We ran r2SCAN+rVV10 on monoclinic BiS2 (bismuth sulfide) (space group C2/m) and found that its ΔHf is -0.37 eV atom⁻¹.
We ran r2SCAN on In2O(PO4) (space group P-1) and found that its ΔHf is -2.10 eV atom⁻¹.
When monoclinic Ti8V24BC8 (space group Pm) (spin polarisation off) is calculated with r2SCAN, the ΔHf is -0.36 eV atom⁻¹.
As measured, SnSe (Pnma) has a formation enthalpy of -91 kJ/mol. We ran r2SCAN+rVV10 on rock-salt SnSe and found that its ΔHf is -0.44 eV atom⁻¹.
We ran r2SCAN+rVV10 on orthorhombic Ta6Mo5Os intermetallic (space group Immm) and found that its ΔHf is -0.30 eV atom⁻¹.
We ran r2SCAN on orthorhombic Ti3NbC4 (titanium niobium carbide) (space group Cmmm) (spin polarisation off) and found that its ΔHf is -0.92 eV atom⁻¹.
When L12 NdPt3 is calculated with r2SCAN, the ΔHf is -0.92 eV atom⁻¹.
When monoclinic Ru3Ir7 intermetallic (space group C2/m) is calculated with r2SCAN, the ΔHf is -0.04 eV atom⁻¹.